Relaxed structures from a DFT study of the O vacancy at the threading edge (a-type) dislocation in ZnO (P63mc)

They can include metastable forms and reference structures, such as a clean host or a free molecule. Learned potentials proposed many of the starting structures, and made any amorphous part.

The defect in the dipole's cell (O339Zn340, charge -2), relaxed in r2SCAN:
679
Lattice="27.3351 0 0 1.646 28.0585 -0.0001 0 0 10.4225" pbc="T T T"
Zn 6.095 14.917 0
Zn 9.22 14.905 0.002
Zn 19.784 16.945 0.004
Zn 22.832 16.939 0.005
Zn 13.857 17.558 0
Zn 4.513 17.718 0.003
Zn 10.787 17.706 0.004
Zn 7.653 17.763 0.004
Zn 15.581 20.36 0.002
Zn 27.026 20.357 0
Zn 2.837 20.483 0.001
Zn 12.452 20.482 0.002
Zn 6.042 20.553 0.002
Zn 9.26 20.552 0.003
Zn 21.305 19.347 0.464
O 3.342 8.893 1.948
O 9.114 9.217 1.939
O 6.179 9.275 1.927
O 4.562 12.01 1.945
O 21.312 14.124 1.947
O 22.814 17.018 1.949
O 16.871 17.36 1.949
O 25.744 17.359 1.947
O 16.272 0.232 1.982
O 19.642 0.155 1.982
O 23.015 0.183 1.981
O 26.459 0.335 1.977
O 12.839 0.432 1.979
O 2.578 0.52 1.978
O 9.409 0.628 1.983
O 6.01 0.659 1.982
O 17.969 2.911 1.975
O 21.329 2.883 1.975
O 24.71 2.939 1.974
O 14.588 3.023 1.975
O 0.806 3.086 1.973
O 11.155 3.234 1.979
O 4.263 3.298 1.979
O 7.708 3.455 1.993
O 19.67 5.635 1.971
O 22.997 5.64 1.971
O 16.342 5.706 1.97
O 26.347 5.724 1.969
O 2.413 5.9 1.966
O 12.98 5.855 1.97
O 9.539 6.138 1.98
O 5.884 6.216 1.982
O 21.324 8.441 1.966
O 18.145 8.49 1.965
O 24.506 8.496 1.964
O 15.011 8.634 1.962
O 27.643 8.653 1.96
O 11.967 8.847 1.954
O 19.767 11.304 1.961
O 22.868 11.305 1.961
O 16.699 11.45 1.961
O 25.938 11.458 1.959
O 1.609 11.712 1.955
O 13.688 11.683 1.958
O 10.737 11.965 1.95
O 7.666 12.123 1.952
O 18.269 14.255 1.954
O 24.356 14.254 1.952
O 15.282 14.523 1.959
O 27.342 14.537 1.956
O 3.003 14.787 1.957
O 12.29 14.758 1.96
O 6.091 14.927 1.961
O 9.225 14.916 1.963
O 19.801 17.023 1.95
O 1.422 17.582 1.962
O 13.862 17.569 1.964
O 4.51 17.721 1.966
O 10.79 17.711 1.967
O 7.654 17.764 1.968
O 18.68 20.172 1.967
O 23.922 20.165 1.965
O 15.605 20.349 1.967
O 27 20.343 1.964
O 2.83 20.473 1.967
O 6.04 20.543 1.97
O 9.261 20.544 1.971
O 12.458 20.475 1.969
O 21.292 22.602 2.013
O 17.766 22.919 1.98
O 24.822 22.899 1.978
O 14.353 23.124 1.978
O 28.254 23.093 1.975
O 4.301 23.227 1.974
O 10.994 23.244 1.976
O 7.652 23.278 1.975
O 19.611 25.483 1.993
O 22.966 25.465 1.992
O 26.426 25.649 1.981
O 16.163 25.703 1.982
O 2.54 25.832 1.977
O 12.738 25.898 1.98
O 5.959 25.964 1.978
O 9.347 25.986 1.979
Zn 20.075 18.917 2.525
Zn 22.531 18.908 2.524
Zn 19.642 2.038 2.594
Zn 16.253 2.12 2.592
Zn 23.03 2.069 2.593
Zn 26.46 2.218 2.592
Zn 12.824 2.321 2.591
Zn 2.582 2.407 2.592
Zn 9.386 2.526 2.592
Zn 6.018 2.555 2.593
Zn 17.989 4.784 2.595
Zn 21.334 4.756 2.596
Zn 24.691 4.813 2.594
Zn 14.628 4.899 2.591
Zn 0.751 4.959 2.59
Zn 11.207 5.109 2.592
Zn 4.205 5.172 2.594
Zn 7.705 5.36 2.597
Zn 19.72 7.497 2.602
Zn 22.932 7.503 2.601
Zn 16.533 7.562 2.6
Zn 26.125 7.579 2.598
Zn 1.915 7.714 2.593
Zn 13.411 7.683 2.595
Zn 4.917 7.912 2.589
Zn 10.389 7.864 2.593
Zn 18.185 10.342 2.604
Zn 21.318 10.294 2.604
Zn 24.454 10.348 2.603
Zn 15.109 10.486 2.599
Zn 27.533 10.504 2.597
Zn 3.201 10.739 2.587
Zn 12.103 10.697 2.59
Zn 9.155 11.046 2.605
Zn 6.143 11.095 2.601
Zn 19.75 13.15 2.598
Zn 22.875 13.151 2.598
Zn 16.682 13.3 2.597
Zn 25.948 13.307 2.595
Zn 13.696 13.54 2.593
Zn 1.599 13.566 2.591
Zn 4.592 13.847 2.602
Zn 10.705 13.806 2.603
Zn 7.654 13.956 2.611
Zn 21.306 15.959 2.586
Zn 18.225 16.098 2.6
Zn 24.392 16.097 2.598
Zn 15.287 16.383 2.594
Zn 27.333 16.396 2.592
Zn 3.012 16.637 2.603
Zn 12.278 16.61 2.604
Zn 6.094 16.776 2.609
Zn 9.206 16.765 2.61
Zn 17.073 19.209 2.587
Zn 25.531 19.207 2.584
Zn 1.286 19.44 2.594
Zn 13.993 19.427 2.596
Zn 4.452 19.581 2.599
Zn 7.65 19.625 2.603
Zn 10.842 19.571 2.601
Zn 19.422 21.933 2.591
Zn 23.162 21.921 2.591
Zn 16.008 22.185 2.583
Zn 26.586 22.176 2.581
Zn 2.64 22.335 2.589
Zn 12.646 22.336 2.592
Zn 5.988 22.412 2.595
Zn 9.316 22.412 2.596
Zn 21.284 24.55 2.582
Zn 17.83 24.798 2.593
Zn 24.743 24.774 2.592
Zn 14.403 25.002 2.593
Zn 28.194 24.969 2.592
Zn 4.28 25.104 2.593
Zn 11.021 25.12 2.596
Zn 7.658 25.154 2.596
Zn 19.588 27.385 2.593
Zn 22.976 27.365 2.594
Zn 26.419 27.535 2.593
Zn 16.154 27.592 2.592
Zn 2.54 27.716 2.592
Zn 12.725 27.787 2.593
Zn 5.971 27.85 2.593
Zn 9.348 27.872 2.596
Zn 7.627 8.353 2.758
O 4.897 7.913 4.543
O 6.16 11.056 4.548
O 21.306 15.948 4.545
O 19.849 18.837 4.462
O 22.76 18.827 4.46
O 16.253 2.142 4.582
O 19.643 2.059 4.583
O 23.032 2.094 4.582
O 26.458 2.243 4.58
O 12.825 2.339 4.583
O 2.58 2.429 4.582
O 9.39 2.528 4.588
O 6.014 2.557 4.588
O 17.992 4.801 4.577
O 21.334 4.774 4.577
O 24.688 4.835 4.575
O 14.632 4.917 4.576
O 0.747 4.98 4.574
O 11.208 5.125 4.581
O 4.208 5.191 4.582
O 7.711 5.324 4.598
O 19.721 7.506 4.57
O 22.929 7.513 4.569
O 16.537 7.568 4.566
O 26.119 7.587 4.564
O 1.906 7.718 4.555
O 13.415 7.686 4.56
O 10.395 7.864 4.552
O 7.612 8.062 4.602
O 18.183 10.341 4.568
O 21.318 10.295 4.568
O 24.455 10.348 4.566
O 15.105 10.48 4.565
O 27.536 10.499 4.562
O 3.206 10.741 4.554
O 12.095 10.695 4.559
O 9.134 10.997 4.556
O 19.748 13.142 4.56
O 22.877 13.144 4.56
O 16.673 13.288 4.562
O 25.958 13.296 4.56
O 13.683 13.528 4.564
O 1.612 13.556 4.561
O 4.607 13.829 4.561
O 10.688 13.784 4.565
O 7.654 13.933 4.565
O 18.214 16.078 4.559
O 24.404 16.076 4.557
O 15.276 16.366 4.564
O 27.345 16.38 4.562
O 3.023 16.621 4.569
O 12.267 16.592 4.572
O 9.201 16.75 4.573
O 6.098 16.762 4.572
O 17.012 19.2 4.558
O 25.596 19.198 4.555
O 1.311 19.426 4.57
O 13.969 19.411 4.572
O 4.461 19.572 4.574
O 7.65 19.617 4.577
O 10.833 19.56 4.576
O 19.445 21.916 4.612
O 23.133 21.901 4.612
O 16.007 22.187 4.588
O 26.586 22.181 4.586
O 2.641 22.34 4.581
O 12.644 22.338 4.583
O 5.988 22.415 4.581
O 9.315 22.414 4.582
O 21.284 24.581 4.592
O 17.835 24.807 4.592
O 24.737 24.784 4.591
O 14.405 25.014 4.586
O 28.191 24.987 4.584
O 4.278 25.118 4.583
O 11.021 25.13 4.584
O 7.657 25.165 4.583
O 19.585 27.409 4.59
O 22.98 27.39 4.59
O 16.154 27.609 4.586
O 26.419 27.556 4.585
O 2.539 27.739 4.583
O 12.727 27.799 4.585
O 5.968 27.864 4.584
O 9.347 27.882 4.585
Zn 5.94 6.262 5.141
Zn 19.641 0.178 5.203
Zn 23.018 0.21 5.199
Zn 16.267 0.257 5.198
Zn 26.46 0.362 5.198
Zn 2.581 0.547 5.197
Zn 12.836 0.455 5.197
Zn 9.408 0.64 5.197
Zn 6.009 0.673 5.197
Zn 17.966 2.927 5.198
Zn 21.33 2.9 5.198
Zn 14.583 3.042 5.192
Zn 24.713 2.959 5.194
Zn 0.811 3.109 5.191
Zn 4.271 3.323 5.188
Zn 11.15 3.252 5.189
Zn 7.707 3.439 5.192
Zn 19.668 5.639 5.196
Zn 22.999 5.646 5.194
Zn 16.335 5.708 5.189
Zn 26.357 5.729 5.184
Zn 2.437 5.905 5.165
Zn 12.963 5.857 5.173
Zn 9.502 6.155 5.152
Zn 21.324 8.434 5.203
Zn 18.144 8.481 5.202
Zn 24.507 8.488 5.201
Zn 15.011 8.62 5.198
Zn 27.642 8.639 5.196
Zn 11.971 8.834 5.194
Zn 3.33 8.885 5.19
Zn 6.182 9.236 5.197
Zn 9.09 9.166 5.206
Zn 19.764 11.293 5.208
Zn 22.871 11.295 5.208
Zn 16.69 11.436 5.205
Zn 25.945 11.444 5.204
Zn 1.613 11.699 5.197
Zn 13.682 11.668 5.199
Zn 10.723 11.939 5.201
Zn 4.572 11.988 5.198
Zn 7.665 12.102 5.209
Zn 21.312 14.116 5.206
Zn 18.259 14.235 5.204
Zn 24.367 14.234 5.203
Zn 15.27 14.509 5.198
Zn 27.354 14.524 5.196
Zn 12.277 14.74 5.206
Zn 3.014 14.772 5.204
Zn 6.095 14.917 5.211
Zn 9.22 14.905 5.212
Zn 19.798 17.012 5.171
Zn 22.818 17.005 5.171
Zn 16.856 17.353 5.201
Zn 25.758 17.354 5.199
Zn 1.43 17.574 5.208
Zn 13.854 17.558 5.209
Zn 4.515 17.719 5.213
Zn 10.785 17.707 5.215
Zn 7.653 17.764 5.215
Zn 18.589 20.175 5.193
Zn 24.016 20.166 5.193
Zn 15.568 20.357 5.209
Zn 27.038 20.354 5.208
Zn 2.841 20.483 5.21
Zn 12.447 20.482 5.212
Zn 6.043 20.553 5.212
Zn 9.259 20.552 5.213
Zn 21.289 22.691 5.229
Zn 17.768 22.941 5.226
Zn 24.816 22.92 5.228
Zn 14.355 23.144 5.208
Zn 28.251 23.117 5.207
Zn 4.299 23.248 5.206
Zn 7.652 23.296 5.206
Zn 10.996 23.261 5.207
Zn 19.607 25.515 5.203
Zn 22.967 25.498 5.204
Zn 16.163 25.726 5.204
Zn 26.423 25.675 5.204
Zn 2.54 25.86 5.201
Zn 12.738 25.918 5.202
Zn 5.959 25.986 5.201
Zn 9.348 26.005 5.202
Zn 21.307 19.64 5.384
O 9.114 9.216 7.15
O 6.179 9.275 7.139
O 22.795 17.048 7.125
O 19.823 17.06 7.126
O 24.035 20.164 7.148
O 16.267 0.243 7.191
O 19.642 0.166 7.193
O 23.02 0.194 7.191
O 26.458 0.335 7.188
O 12.839 0.433 7.191
O 2.578 0.52 7.189
O 9.409 0.628 7.194
O 6.01 0.659 7.194
O 17.968 2.916 7.186
O 21.331 2.888 7.186
O 24.712 2.943 7.185
O 14.586 3.027 7.186
O 0.806 3.086 7.184
O 11.155 3.235 7.19
O 4.263 3.298 7.19
O 7.708 3.455 7.204
O 19.67 5.637 7.182
O 22.998 5.643 7.182
O 16.341 5.708 7.181
O 26.348 5.726 7.18
O 2.413 5.9 7.178
O 12.979 5.857 7.181
O 9.538 6.139 7.192
O 5.884 6.216 7.193
O 21.325 8.442 7.177
O 18.146 8.492 7.176
O 24.506 8.498 7.175
O 15.012 8.636 7.173
O 27.643 8.654 7.171
O 11.967 8.847 7.165
O 3.342 8.893 7.159
O 19.769 11.307 7.172
O 22.867 11.308 7.171
O 16.7 11.454 7.172
O 25.936 11.461 7.17
O 1.609 11.71 7.166
O 13.688 11.683 7.169
O 4.562 12.009 7.156
O 10.737 11.965 7.161
O 7.666 12.122 7.163
O 21.312 14.136 7.161
O 18.276 14.26 7.164
O 24.35 14.256 7.162
O 15.283 14.521 7.169
O 27.342 14.534 7.167
O 3.003 14.785 7.168
O 12.29 14.756 7.171
O 6.091 14.926 7.173
O 9.225 14.915 7.174
O 16.867 17.358 7.169
O 25.749 17.356 7.166
O 1.424 17.58 7.173
O 13.861 17.567 7.175
O 4.512 17.721 7.177
O 10.79 17.711 7.179
O 7.654 17.764 7.179
O 21.312 19.996 7.194
O 18.573 20.176 7.151
O 15.561 20.359 7.174
O 27.047 20.353 7.171
O 2.846 20.477 7.177
O 6.044 20.545 7.18
O 9.257 20.545 7.181
O 12.442 20.479 7.179
O 21.287 22.728 7.224
O 17.782 22.917 7.208
O 24.801 22.892 7.207
O 14.355 23.127 7.191
O 28.251 23.096 7.188
O 4.301 23.228 7.186
O 10.995 23.245 7.188
O 7.652 23.279 7.187
O 19.604 25.513 7.201
O 22.971 25.495 7.2
O 26.42 25.648 7.193
O 16.167 25.703 7.195
O 2.538 25.832 7.189
O 12.739 25.898 7.191
O 5.958 25.964 7.189
O 9.347 25.987 7.191
Zn 19.642 2.047 7.806
Zn 16.25 2.128 7.804
Zn 23.033 2.076 7.806
Zn 26.46 2.218 7.803
Zn 12.824 2.322 7.802
Zn 2.582 2.408 7.803
Zn 9.386 2.526 7.804
Zn 6.018 2.555 7.804
Zn 17.988 4.788 7.806
Zn 21.335 4.759 7.807
Zn 24.692 4.816 7.805
Zn 14.627 4.902 7.803
Zn 0.751 4.96 7.801
Zn 11.207 5.11 7.803
Zn 4.205 5.172 7.805
Zn 7.704 5.36 7.808
Zn 19.72 7.499 7.813
Zn 22.932 7.505 7.812
Zn 16.533 7.564 7.811
Zn 26.125 7.58 7.809
Zn 1.915 7.714 7.804
Zn 13.411 7.684 7.806
Zn 4.917 7.912 7.8
Zn 10.389 7.864 7.804
Zn 18.186 10.345 7.814
Zn 21.318 10.295 7.814
Zn 24.453 10.351 7.813
Zn 15.112 10.489 7.81
Zn 27.531 10.506 7.808
Zn 3.201 10.739 7.799
Zn 12.103 10.697 7.802
Zn 9.155 11.045 7.817
Zn 6.144 11.095 7.812
Zn 19.753 13.152 7.81
Zn 22.872 13.152 7.809
Zn 16.688 13.305 7.808
Zn 25.943 13.311 7.806
Zn 13.697 13.538 7.805
Zn 1.599 13.564 7.803
Zn 4.592 13.846 7.814
Zn 10.705 13.805 7.815
Zn 7.654 13.955 7.822
Zn 21.306 15.974 7.789
Zn 18.244 16.107 7.785
Zn 24.376 16.102 7.785
Zn 15.284 16.378 7.809
Zn 27.339 16.389 7.807
Zn 3.014 16.634 7.813
Zn 12.276 16.607 7.815
Zn 6.095 16.774 7.82
Zn 9.206 16.763 7.821
Zn 19.869 18.871 7.837
Zn 22.745 18.856 7.835
Zn 17.003 19.213 7.814
Zn 25.606 19.208 7.813
Zn 1.316 19.437 7.811
Zn 13.965 19.424 7.813
Zn 4.462 19.58 7.813
Zn 7.65 19.624 7.815
Zn 10.832 19.57 7.815
Zn 23.077 21.844 7.757
Zn 19.494 21.87 7.761
Zn 16.021 22.185 7.789
Zn 26.571 22.175 7.785
Zn 2.637 22.337 7.799
Zn 12.649 22.338 7.801
Zn 5.988 22.413 7.805
Zn 9.316 22.413 7.807
Zn 21.284 24.612 7.822
Zn 17.841 24.794 7.805
Zn 24.73 24.767 7.805
Zn 14.406 25.004 7.804
Zn 28.19 24.97 7.803
Zn 4.279 25.105 7.804
Zn 11.022 25.122 7.807
Zn 7.658 25.155 7.807
Zn 19.583 27.405 7.807
Zn 22.981 27.385 7.807
Zn 26.418 27.533 7.804
Zn 16.154 27.592 7.804
Zn 2.54 27.716 7.803
Zn 12.726 27.787 7.804
Zn 5.971 27.851 7.804
Zn 9.348 27.872 7.807
Zn 7.627 8.352 7.969
O 21.306 15.931 9.747
O 18.207 16.062 9.745
O 24.411 16.061 9.744
O 16.253 2.141 9.795
O 19.643 2.059 9.795
O 23.032 2.093 9.794
O 26.459 2.243 9.791
O 12.825 2.339 9.794
O 2.58 2.429 9.793
O 9.39 2.528 9.8
O 6.015 2.557 9.799
O 17.992 4.801 9.788
O 21.334 4.774 9.788
O 24.688 4.834 9.787
O 14.631 4.916 9.787
O 0.747 4.98 9.785
O 11.207 5.125 9.793
O 4.208 5.191 9.793
O 7.711 5.324 9.81
O 19.721 7.505 9.781
O 22.929 7.512 9.78
O 16.536 7.567 9.777
O 26.119 7.586 9.775
O 1.907 7.718 9.766
O 13.415 7.686 9.771
O 4.897 7.913 9.755
O 10.395 7.865 9.763
O 7.612 8.062 9.813
O 18.181 10.338 9.778
O 21.318 10.293 9.779
O 24.457 10.345 9.777
O 15.103 10.479 9.776
O 27.538 10.498 9.773
O 3.206 10.742 9.765
O 12.095 10.695 9.771
O 9.134 10.997 9.767
O 6.16 11.056 9.76
O 19.743 13.136 9.771
O 22.882 13.137 9.77
O 16.667 13.284 9.772
O 25.963 13.292 9.77
O 13.684 13.53 9.776
O 1.612 13.558 9.773
O 4.607 13.829 9.772
O 10.688 13.785 9.776
O 7.654 13.934 9.776
O 15.281 16.37 9.778
O 27.34 16.384 9.776
O 3.02 16.623 9.78
O 12.269 16.594 9.783
O 6.098 16.762 9.783
O 9.202 16.75 9.784
O 19.857 18.786 9.764
O 22.749 18.777 9.762
O 17.038 19.213 9.788
O 25.568 19.212 9.786
O 1.302 19.427 9.787
O 13.978 19.413 9.789
O 4.458 19.572 9.788
O 7.651 19.617 9.789
O 10.836 19.56 9.79
O 19.44 21.917 9.801
O 23.139 21.904 9.798
O 16.004 22.188 9.796
O 26.59 22.183 9.793
O 2.642 22.339 9.792
O 12.644 22.337 9.794
O 5.988 22.414 9.792
O 9.315 22.413 9.793
O 21.284 24.567 9.837
O 17.834 24.812 9.805
O 24.739 24.79 9.804
O 14.404 25.016 9.797
O 28.193 24.989 9.796
O 4.279 25.118 9.794
O 11.021 25.13 9.795
O 7.657 25.165 9.794
O 19.585 27.406 9.805
O 22.98 27.388 9.805
O 16.153 27.61 9.798
O 26.419 27.558 9.796
O 2.54 27.74 9.794
O 12.726 27.799 9.796
O 5.969 27.864 9.795
O 9.347 27.882 9.797
Zn 19.641 0.177 10.414
Zn 23.018 0.209 10.411
Zn 16.267 0.256 10.411
Zn 26.461 0.363 10.408
Zn 2.582 0.547 10.408
Zn 12.836 0.455 10.408
Zn 9.408 0.641 10.408
Zn 6.01 0.673 10.409
Zn 17.966 2.927 10.409
Zn 21.33 2.9 10.41
Zn 14.583 3.041 10.404
Zn 24.713 2.958 10.406
Zn 0.811 3.109 10.402
Zn 4.271 3.323 10.399
Zn 11.15 3.252 10.401
Zn 7.707 3.44 10.403
Zn 19.668 5.638 10.407
Zn 22.999 5.645 10.406
Zn 16.335 5.707 10.4
Zn 26.357 5.728 10.396
Zn 2.437 5.905 10.376
Zn 12.962 5.857 10.384
Zn 9.502 6.156 10.363
Zn 5.941 6.263 10.352
Zn 21.324 8.432 10.415
Zn 18.143 8.479 10.414
Zn 24.507 8.486 10.412
Zn 15.01 8.619 10.409
Zn 27.643 8.638 10.407
Zn 11.971 8.835 10.405
Zn 3.33 8.886 10.401
Zn 6.183 9.236 10.408
Zn 9.09 9.166 10.417
Zn 19.763 11.288 10.421
Zn 22.872 11.289 10.42
Zn 16.689 11.433 10.416
Zn 25.947 11.441 10.415
Zn 1.613 11.7 10.408
Zn 13.682 11.669 10.41
Zn 10.723 11.939 10.412
Zn 4.572 11.989 10.409
Zn 7.665 12.103 10.42
Zn 21.312 14.098 10.415
Zn 18.253 14.227 10.417
Zn 24.373 14.226 10.416
Zn 15.27 14.512 10.41
Zn 27.354 14.526 10.409
Zn 12.277 14.742 10.417
Zn 3.015 14.773 10.416
Zn 16.87 17.354 10.405
Zn 25.746 17.355 10.404
Zn 1.427 17.574 10.421
Zn 18.638 20.183 10.412
Zn 23.964 20.177 10.41
Zn 21.291 22.636 10.407
Zn 17.775 22.935 10.404
Zn 24.81 22.914 10.401
Zn 14.355 23.144 10.415
Zn 28.251 23.117 10.413
Zn 4.299 23.247 10.416
Zn 7.652 23.295 10.417
Zn 10.996 23.261 10.417
Zn 19.607 25.51 10.417
Zn 22.968 25.493 10.417
Zn 16.162 25.726 10.412
Zn 26.424 25.676 10.412
Zn 2.541 25.86 10.412
Zn 12.737 25.918 10.413
Zn 5.959 25.986 10.412
Zn 9.347 26.005 10.413
